HSE run on monoclinic LaYPd2 intermetallic (Pm) finished: volume = 24.1 Å³ per atom
HISS run on cubic nickel antimonide (Ni3Sb) (Pm-3m) (remark: without LO-TO splitting) finished: highest zone-center phonon = 264 cm⁻¹
TM run on monoclinic ordered InP0.5As0.5 (C2/m) finished: hole mass (harmonic mean over directions) = 0.104 m_e
r²SCAN run on monoclinic AlB3PAs3 (Pm) finished: lattice constant a = 5.792 Å, lattice constant b = 3.460 Å, lattice constant c = 6.135 Å, density = 4.256 g/cm³, mean distance to the nearest neighbour = 2.102 Å, β of the conventional cell = 90.08 °